DFT results

Q: What does PBEsol+D3(BJ) give for BiAsSb$_{2}$Se$_{3}$Te$_{3}$ (space group No. 6) (remark: doubtful: it includes the strain energy of another functional's geometry)?
A: The alloy formation enthalpy from the Cm parent compounds Bi$_{2}$Sb$_{2}$Se$_{3}$Te$_{3}$ and As$_{2}$Sb$_{2}$Se$_{3}$Te$_{3}$ is 9.509 meV atom⁻¹.